Task: estimate the PBEsol result for the Re_In defect in cubic In2O7Si2 in No. 227 (1 in 8).
Answer: substitutional energy 3.37 eV

Q: What does r²SCAN+D3(BJ)-ATM give for the In_V defect in orthorhombic MgO3V in No. 63 (1 in 6)?
A: The substitutional energy is 4.45 eV.